Computed values

[r2SCAN meta-GGA] orthorhombic MoPuB₄ in Pbam: average volume per atom = 10.7 Å^3/atom
[r2SCAN meta-GGA] monoclinic CsYC₂O₆ in C2/c: n-type DOS effective mass = 1.2 m₀, conduction-band effective DOS at 300 K = 3.5e+19 cm⁻³, energy separation between the two lowest conduction bands = 0.22 eV, hole eff. mass = 3.5 m₀, density-of-states mass md* for holes = 5.2 m₀, effective valence band density of states (300 K) = 3e+20 cm⁻³
[r2SCAN meta-GGA] tetragonal ordered Mg₄.₅Zn₀.₅Ga in P4/mmm: imaginary part of the dielectric constant due to interband transitions at 0.5 eV = 100, imaginary part of the dielectric constant due to interband transitions at 0.75 eV = 47, imaginary part of the dielectric constant due to interband transitions at 1 eV = 40, imaginary part of the dielectric constant due to interband transitions at 1.25 eV = 53, imaginary part of the dielectric constant due to interband transitions at 1.5 eV = 36, imaginary part of the dielectric constant due to interband transitions at 2 eV = 14
[r2SCAN meta-GGA] monoclinic In₂BaO₄ in P2₁/m: a-axis electron effective mass = 0.31 m₀, me* along b = 0.33 m₀, electron effective mass perpendicular to the ab plane = 0.41 m₀
[GW (G0W0 from r²SCAN)] ZnMoTeO6 in P21212: theoretical band gap = 4.80 eV
[r2SCAN meta-GGA] monoclinic Al₃Rh₂Y₂ in C2/m: C46 = -1.0 GPa
[HSE06 hybrid DFT] monoclinic InTlS in P2₁/m: theoretical minimum direct band gap = 0.47 eV, theoretical Eg (with SOC) = 0.18 eV, theoretical spin-orbit-corrected direct band-gap energy = 0.46 eV
[HSE06 hybrid DFT] orthorhombic RbHPo in Amm2: theoretical band gap = 0.00 eV
[r2SCAN meta-GGA] MgGa3Sn in Pmmn: gallium 4s density of states at the Fermi energy per eV per gallium atom = 0.11, gallium 4p density of states at the Fermi energy per eV per gallium atom = 0.29, tin 5s density of states at the Fermi energy per eV per tin atom = 0.097, tin 5p density of states at the Fermi energy per eV per tin atom = 0.43
[r2SCAN meta-GGA] tetragonal GaCoMo in I4mm: 450 nm reflectance = 55 %, 550 nm reflectance = 58 %, 633 nm reflectance = 58 %, 650 nm reflectance = 59 %
[r2SCAN meta-GGA] monoclinic Ga₂La₂Ge in C2/m: imaginary part of the dielectric constant due to interband transitions at 0.5 eV = 49, imaginary part of the dielectric constant due to interband transitions at 0.75 eV = 33, imaginary part of the dielectric constant due to interband transitions at 1 eV = 23, imaginary part of the dielectric constant due to interband transitions at 1.25 eV = 21, imaginary part of the dielectric constant due to interband transitions at 1.5 eV = 21, imaginary part of the dielectric constant due to interband transitions at 2 eV = 17
[r2SCAN meta-GGA] tetragonal Sc₂Gd₂Ge₂O in I4/mmm: Gd-site Vzz = 2.39 ×10²¹ V/m², EFG asymmetry parameter η at the Gd site = 0.00, size of the Gd NMR quadrupolar coupling CQ = 73.3 MHz, highest Gd NQR frequency = 36.7 MHz, Sc-site Vzz = -3.72 ×10²¹ V/m², EFG asymmetry parameter η at the Sc site = 0.13
[r2SCAN meta-GGA] orthorhombic Al₃Ni₄La₂ in Cmce: average volume per atom = 16.9 Å^3/atom
[r2SCAN meta-GGA] tetragonal ThGeS in I4/mmm: centre of gravity of the occupied Ge 4p states with respect to the Fermi energy = -2.47 eV, S 3p PDOS per atom integrated over occupied states = 4.5, centre of gravity of the occupied S 3p states with respect to the Fermi energy = -4.26 eV
[r2SCAN meta-GGA] NiRu4P3 in P63mc: average volume per atom = 13.3 Å^3/atom
[r2SCAN meta-GGA] tetragonal ZnLi₆O₄ in P4₂/nmc: Zn 3d PDOS per atom integrated over occupied states = 10, occupied Zn 3d band centre relative to the VBM = -4.30 eV, O 2p PDOS per atom integrated over occupied states = 5.5, occupied O 2p band centre relative to the VBM = -1.60 eV
[r2SCAN meta-GGA] Pt4Cu3Ge in I4/mmm: CIELAB lightness L* = 80, CIE a* = 2, b* value = 1, C* value in CIELAB color space = 3
[r²SCAN+rVV10] orthorhombic PuCuKSe₃ in Cmcm: K-site Vzz = -0.29 ×10²¹ V/m², EFG asymmetry parameter η at the K site = 0.80, size of the K NMR quadrupolar coupling CQ = 0.417 MHz, highest K NQR frequency = 0.229 MHz, Cu-site Vzz = 0.28 ×10²¹ V/m², EFG asymmetry parameter η at the Cu site = 0.99
[r2SCAN meta-GGA] Ca2Au3Ga6 in P-62m: density of states at the Fermi level = 0.32 per eV per atom
[r²SCAN+rVV10 shifted to the HSE06 gap] trigonal ThRbCsCl₆ in P3̄1c: RI at 589 nm (polarization ⊥ c) = 1.61, refractive index n in the crystallographic c direction at λ = 589 nm = 1.59
[r²SCAN+rVV10 shifted to the HSE06 gap] monoclinic GaInZnTe₂S₂ in C2: refractive index for 589 nm light polarised parallel to the b-axis = 2.89, principal index of refraction at λ = 589 nm with vibration direction 20° from c = 2.98, principal refractive index at 589 nm (64° from a) = 3.06
[r2SCAN meta-GGA] orthorhombic Li₃N₂H₄I in Cmc2₁: theoretical spin-orbit-corrected direct band-gap energy = 4.20 eV
[r2SCAN meta-GGA] tetragonal V₂BaAs₂ in I4/mmm: As 4p PDOS per atom integrated over occupied states = 4.2, centre of gravity of the occupied As 4p states with respect to the Fermi energy = -3.12 eV
[r2SCAN meta-GGA] orthorhombic Mn₂MgSe₃ in Immm: mean Bader effective charge QB of Mg = 1.68 e, mean Bader effective charge QB of Mn = 1.20 e, mean Bader effective charge QB of Se = -1.36 e
[r2SCAN meta-GGA] tetragonal SnZn₂Ir₄Mg in P4/mmm: mean Bader effective charge QB of Mg = 1.63 e, mean Bader effective charge QB of Ir = -0.98 e, mean Bader effective charge QB of Zn = 0.60 e, mean Bader effective charge QB of Sn = 1.08 e
[r2SCAN meta-GGA] tetragonal Zn₂Pd₄ZrMg in P4/mmm: bulk elastic modulus = 141 GPa
[r²SCAN+rVV10] tetragonal SnSrCs₂Br₆ in P4/mmm: average volume per atom = 40.1 Å^3/atom
[r²SCAN shifted to the HSE06 gap] TiIrCuSn in F-43m: direct-transition absorption coefficient α(589 nm) = 94 per μm, ideal solar cell efficiency for a 0.5 μm thick absorber with direct absorption only = 14.3 %
[r2SCAN meta-GGA] LaCo3Si2 in Imma: 450 nm reflectance = 43 %, 550 nm reflectance = 47 %, 633 nm reflectance = 52 %, 650 nm reflectance = 52 %
[r2SCAN meta-GGA] Ce2AlGe6 in C2/m: log-log slope of magnetic moment versus volume = 0.65, hydrostatic bulk modulus = 73.7 GPa
[r2SCAN meta-GGA] tetragonal Ru₃TaSi₂ in P4/mmm: imaginary part of the dielectric constant due to interband transitions at 3 eV = 16, imaginary part of the dielectric constant due to interband transitions at 5 eV = 11
[r²SCAN+rVV10] monoclinic Ga₂TeSeS in Cc: distance to the convex hull = 40 meV/atom, crystal binding energy relative to isolated atoms = 3.47 eV/atom, density = 4.82 g/cm3, ΔHf (incl. SOC) = -0.601 eV/atom